Simulation summary

We ran PBEsol on marcasite FeS2 (Pnnm) (at 5 GPa) and found that its distance from iron to the furthest atom in its first coordination sphere is 2.194 Å and its volume strain ε_V is -2.668 %.